Calculated properties

PBEsol gives AlCNa3Se (Ima2, orthorhombic) ((001) in-plane biaxial strain of +2%) a lattice parameter a of 5.847 Å, a cell parameter along the b axis of 12.93 Å, a length of lattice vector c of 6.479 Å, a ρ of 2.534 g/cm3, a ⟨d$_{NN}$⟩ of 2.437 Å and a minimum distance from Se to its nearest neighbors of 2.716 Å.
PBE predicts that orthorhombic YCo$_6$Ge$_6$ (Cmcm) has a lattice parameter a of 7.858 Å, a cell parameter along the b axis of 17.63 Å and a length of lattice vector c of 5.099 Å.
rev-vdW-DF2 predicts that hexagonal FeNbS$_4$ (P$\bar{6}$m2) ((0001) plane strained biaxially by +4.5%) has a lattice parameter a of 3.392 Å, a length of lattice vector c of 11.29 Å, a ρ of 4.087 g/cm3, a ⟨d$_{NN}$⟩ of 2.408 Å, a minimum distance from S to its nearest neighbors of 2.325 Å and a maximum first-shell S–neighbour separation r$_{max}$ of 2.492 Å.
PBE gives an isolated sheet of SnSSe a lattice parameter a of 3.785 Å, a ⟨d$_{NN}$⟩ of 2.657 Å and a separation of the outermost nuclei along the surface normal of 3.074 Å.
PBEsol predicts that monoclinic SnGe$_2$SiO$_8$ (C2) ((100) plane strained biaxially by +1.5%) has a lattice parameter a of 6.996 Å, a cell parameter along the b axis of 7.118 Å, a length of lattice vector c of 7.531 Å, a ρ of 3.720 g/cm3, a ⟨d$_{NN}$⟩ of 1.719 Å and a minimum distance from Ge to its nearest neighbors of 1.744 Å.
r2SCAN predicts that monoclinic SnSiGe$_2$ (Pm) has a lattice parameter a of 7.149 Å, a cell parameter along the b axis of 4.121 Å, a length of lattice vector c of 10.12 Å, a ρ of 4.882 g/cm3, a ⟨d$_{NN}$⟩ of 2.458 Å and a lattice angle β of the conventional cell of 90.05 degrees.
PBE+D3(BJ) predicts that HfPtSe4 (P2/m) (-1.2% biaxial strain in the (100) plane) has a lattice parameter a of 5.944 Å, a cell parameter along the b axis of 3.698 Å, a length of lattice vector c of 6.036 Å, a ρ of 8.636 g/cm3, a ⟨d$_{NN}$⟩ of 2.572 Å and a minimum distance from Pt to its nearest neighbors of 2.541 Å.
PBEsol predicts that tetragonal Ba$_2$ZrSnO$_6$ (P4/mmm) (uniaxially strained by -1% along [110]) has a lattice parameter a of 5.832 Å, a length of lattice vector c of 4.179 Å, a ρ of 6.783 g/cm3, a ⟨d$_{NN}$⟩ of 2.232 Å, a minimum distance from Zr to its nearest neighbors of 2.059 Å and a maximum first-shell Zr–neighbour separation r$_{max}$ of 2.090 Å.
PBEsol gives cubic Pb$_3$HgTaP$_4$ (P$\bar{4}$3m) (8 GPa) a lattice parameter a of 6.080 Å, a ρ of 8.326 g/cm3 and a ⟨d$_{NN}$⟩ of 2.530 Å.
Experiment gives unstrained TiFe2 (C14 (MgZn2 type), P63/mmc) a = 4.769 Å (298 K). PBEsol predicts that hexagonal Laves phase TiFe$_2$ ((0001) plane strained biaxially by -1.5%) has a lattice parameter a of 4.587 Å, a length of lattice vector c of 7.751 Å, a ρ of 7.504 g/cm3, a ⟨d$_{NN}$⟩ of 2.414 Å, a minimum distance from Ti to its nearest neighbors of 2.698 Å and a maximum first-shell Ti–neighbour separation r$_{max}$ of 2.849 Å.
PBEsol predicts that trigonal NbMoN$_2$ (P$\bar{3}$m1) has a lattice parameter a of 2.863 Å, a length of lattice vector c of 5.711 Å, a ρ of 8.882 g/cm3 and a ⟨d$_{NN}$⟩ of 2.176 Å.
PBE gives monoclinic Co$_3$Pd$_2$Ni$_3$ (Pm) a lattice parameter a of 4.486 Å, a cell parameter along the b axis of 2.602 Å, a length of lattice vector c of 8.353 Å, a ρ of 9.636 g/cm3, a ⟨d$_{NN}$⟩ of 2.503 Å and a lattice angle β of the conventional cell of 90.89 degrees.
Measurements on ScBi (Fm-3m) find a = 5.95 Å (NaCl type). PBEsol gives rock-salt ScBi (Fm-3m) a lattice parameter a of 5.941 Å, a ρ of 8.045 g/cm3, a ⟨d$_{NN}$⟩ of 2.970 Å, a minimum distance from Bi to its nearest neighbors of 2.970 Å and a maximum first-shell Bi–neighbour separation r$_{max}$ of 2.970 Å.
PBE gives monoclinic Ga$_3$AlP$_3$As (Cm) ((001) plane strained biaxially by +2%) a lattice parameter a of 13.31 Å, a cell parameter along the b axis of 4.013 Å, a length of lattice vector c of 6.740 Å, a ρ of 3.797 g/cm3, a ⟨d$_{NN}$⟩ of 2.410 Å and a minimum distance from P to its nearest neighbors of 2.379 Å.
PBE+U gives monoclinic ErFeGe$_2$O$_7$ (C2/m) a lattice parameter a of 10.81 Å, a cell parameter along the b axis of 8.702 Å, a length of lattice vector c of 6.669 Å and a lattice angle β of the conventional cell of 116.6 degrees.
PBEsol gives IrMoO5 (Amm2) a lattice parameter a of 3.753 Å, a cell parameter along the b axis of 3.908 Å, a length of lattice vector c of 12.34 Å, a ρ of 6.754 g/cm3, a ⟨d$_{NN}$⟩ of 1.883 Å and a minimum distance from O to its nearest neighbors of 1.777 Å.
PBEsol predicts that tetragonal La$_2$GaAlO$_6$ (I4/m) has a lattice parameter a of 5.389 Å, a length of lattice vector c of 7.721 Å, a ρ of 6.969 g/cm3 and a ⟨d$_{NN}$⟩ of 2.022 Å.
r2SCAN+D3(BJ) predicts that WMoP2I2 (Pmc21) ((010) in-plane biaxial strain of -1.5%) has a lattice parameter a of 3.382 Å, a cell parameter along the b axis of 12.78 Å, a length of lattice vector c of 6.089 Å, a ρ of 7.516 g/cm3, a ⟨d$_{NN}$⟩ of 2.519 Å and a minimum distance from P to its nearest neighbors of 2.409 Å.
PBE+U gives monoclinic TlMnZr$_2$F$_{11}$ (C2/m) a lattice parameter a of 9.707 Å, a cell parameter along the b axis of 7.338 Å, a length of lattice vector c of 7.870 Å and a lattice angle β of the conventional cell of 115.1 degrees.
PBE predicts that Co3Ir3MoTi (Pm, monoclinic) has a lattice parameter a of 5.331 Å, a cell parameter along the b axis of 4.263 Å, a length of lattice vector c of 5.338 Å, a ρ of 14.14 g/cm3, a ⟨d$_{NN}$⟩ of 2.589 Å and a lattice angle β of the conventional cell of 119.7 degrees.
PBEsol predicts that monoclinic AuIn$_3$ (C2/m) has a lattice parameter a of 6.164 Å, a cell parameter along the b axis of 3.559 Å, a length of lattice vector c of 8.796 Å, a ρ of 9.632 g/cm3, a ⟨d$_{NN}$⟩ of 2.872 Å and a lattice angle β of the conventional cell of 104.6 degrees.
rev-vdW-DF2 predicts that W4SeTe7 (P3m1) (-1% biaxial strain in the (0001) plane) has a lattice parameter a of 3.470 Å, a length of lattice vector c of 28.11 Å, a ρ of 9.669 g/cm3, a ⟨d$_{NN}$⟩ of 2.701 Å, a minimum distance from Te to its nearest neighbors of 2.726 Å and a maximum first-shell Te–neighbour separation r$_{max}$ of 2.733 Å.
As measured, PbTe (Fm-3m) has a = 6.454 Å (300 K) and a density of 8.16 g/cm³ (altaite, 293 K). PBEsol gives rock-salt PbTe (Fm$\bar{3}$m) a lattice parameter a of 6.444 Å, a ρ of 8.311 g/cm3, a ⟨d$_{NN}$⟩ of 3.222 Å and a smallest separation between any lead atom and another atom of 3.222 Å.
PBE gives trigonal TiSi$_2$C$_3$ (P3m1) (uniaxially strained by +2% along [0001]) a lattice parameter a of 3.154 Å, a length of lattice vector c of 16.05 Å, a ρ of 3.363 g/cm3, a ⟨d$_{NN}$⟩ of 1.936 Å, a minimum distance from C to its nearest neighbors of 1.895 Å and a maximum first-shell C–neighbour separation r$_{max}$ of 2.127 Å.
PBEsol gives orthorhombic AuCuSn$_8$ (C222) a lattice parameter a of 6.437 Å.
Measurements on Sn (white tin, I41/amd) at ambient pressure find a density of 7.3 g/cm³ (293 K). PBE gives hcp Sn (P6$_3$/mmc) (3 GPa) a lattice parameter a of 3.352 Å, a length of lattice vector c of 5.376 Å, a ρ of 7.535 g/cm3, a ⟨d$_{NN}$⟩ of 3.312 Å, a minimum distance from Sn to its nearest neighbors of 3.312 Å and a maximum first-shell Sn–neighbour separation r$_{max}$ of 3.352 Å.
PBE predicts that Cd8SSeTe6 (Pmm2) ((100) in-plane biaxial strain of -1%) has a lattice parameter a of 4.611 Å, a cell parameter along the b axis of 18.12 Å, a length of lattice vector c of 6.372 Å, a ρ of 5.539 g/cm3, a ⟨d$_{NN}$⟩ of 2.731 Å and a minimum distance from Se to its nearest neighbors of 2.683 Å.
In experiments on Fe (α (bcc), Im-3m), the density is 7.86 g/cm³. PBE gives Fe (I4/mmm) a lattice parameter a of 2.421 Å, a length of lattice vector c of 3.683 Å, a ρ of 8.594 g/cm3, a ⟨d$_{NN}$⟩ of 2.421 Å, a minimum distance from Fe to its nearest neighbors of 2.421 Å and a maximum first-shell Fe–neighbour separation r$_{max}$ of 2.514 Å.
PBEsol gives monoclinic NbMo$_2$Se$_4$ (C2/m) (uniaxially strained by +2% along [001]) a lattice parameter a of 13.65 Å, a cell parameter along the b axis of 3.235 Å, a length of lattice vector c of 6.398 Å, a ρ of 7.748 g/cm3, a ⟨d$_{NN}$⟩ of 2.539 Å and a minimum distance from Se to its nearest neighbors of 2.491 Å.
PBEsol predicts that a sheet of Mo2SSe3 has a lattice parameter a of 3.236 Å, a cell parameter along the b axis of 5.600 Å, a ⟨d$_{NN}$⟩ of 2.453 Å, a separation of the outermost nuclei along the surface normal of 3.381 Å, a minimum distance from Mo to its nearest neighbors of 2.388 Å and a maximum first-shell Mo–neighbour separation r$_{max}$ of 2.523 Å.
PBE+D3(BJ) predicts that W2MoReSe8 (P3m1) (-1% uniaxial strain along [1-100]) has a lattice parameter a of 3.250 Å, a length of lattice vector c of 25.43 Å, a ρ of 9.101 g/cm3, a ⟨d$_{NN}$⟩ of 2.523 Å, a minimum distance from Se to its nearest neighbors of 2.517 Å and a maximum first-shell Se–neighbour separation r$_{max}$ of 2.534 Å.
PBEsol predicts that hexagonal Ta$_2$AsP (P$\bar{6}$m2) has a lattice parameter a of 3.325 Å, a length of lattice vector c of 6.790 Å, a ρ of 11.95 g/cm3 and a ⟨d$_{NN}$⟩ of 2.540 Å.